First-principles data

monoclinic Ba2SiSe4 (P21/m, #11) was studied in hybrid DFT (HSE06), where its calculated band gap equals 3.25 eV.
Y5ThN6 (C2/m) was studied in DFT (r2SCAN), where its E_form equals -1.93 eV atom⁻¹.